With ωB97M-V//r2SCAN+rVV10, we obtain for tris(dimethylamino)silane adsorbed on a full inhibitor layer of (dimethylamino)trimethylsilane (bound by SiMe3(NMe2) + H* → SiC3H9* + C2H7N; 2.8 per nm²), less one molecule per cell, on amorphous SiO<sub>2</sub> surface bearing 4.1 OH groups per nm² (1.45 nm² of surface per supercell) (remark: not checked against measurements; one patch of a glass that a learned potential made; the slab has a lower form) a molecular adsorption energy (negative if bound) of -0.81 eV.